HSEsol predicts that PbZnSSe (space group P3m1, No. 156) (using the PbCdSSe cell parameters) has a theoretical direct gap E_g,dir of 2.354 eV.
PBE gives Pt4Pd (space group R-3m, No. 166) an electronic density of states near the Fermi level (within about 0.2 eV) of 1.888 states/eV per atom, a shear modulus (VRH average) of 52.94 GPa, a Young's modulus (Voigt–Reuss–Hill average) of 147.5 GPa, a stiffness matrix element C11 of 319.5 GPa, a stiffness matrix element C12 of 193.8 GPa and a stiffness matrix element C13 of 182.3 GPa.
PBE+D3(BJ) gives WMo2ReS8 (space group Pmm2, No. 25) (uniaxial strain ∥ [001]: -0.75%) a longest S bond length in the first coordination shell of 2.431 Å and an average lateral strain of 0.136 %.
PBE predicts that Ca6GaN5 (space group P63/mcm, No. 193) has an E_form of -0.78 eV per atom.
LDA predicts that LiCNi3 (space group Pm-3m, No. 221) (using the MgCNi3 cell parameters) has a net magnetic moment μ of 0.10 μB per atom.
SevenNet-l3i5 (machine-learned potential) gives GeSi5N8 (space group I-4) (+0.8% biaxial strain in the (001) plane) a volume of 10.1 Å³ per atom.
rVV10 predicts that ScGe2SbS5 (space group P3m1, No. 156) has a lowest ω_opt(Γ) (< 0 if imaginary) of -41.70 cm-1.
PBEsol predicts that AgNiCu2 (space group P4mm, No. 99) (remark: doubtful) has an electronic density of states near the Fermi level (within about 0.2 eV) of 0.519 states/eV per atom.
PET-MAD-S 1.6 (machine-learned potential) gives Pb3CdSeTe3 (space group Amm2, No. 38) a lowest ω_opt(Γ) (< 0 if imaginary) of 27.70 cm-1.
PET-OMat-S (machine-learned potential) predicts that FePtNi4 (space group P3m1) (+1% biaxial strain in the (0001) plane) has a volume of 12.2 Å³ per atom.
PBEsol predicts that a free-standing 2D crystal of Bi4S3Te3 has a lattice parameter a of 4.158 Å, a cell length b of 7.182 Å, a mean distance to the closest neighbouring atom of 2.894 Å, a thickness between the outermost atoms of 7.272 Å, a shortest S–neighbor distance in the first coordination shell of 2.719 Å and a longest S bond length in the first coordination shell of 3.189 Å.
PBE predicts that MgZnSe2 (space group P63mc, No. 186) has a volume of 25.3 Å³ per atom.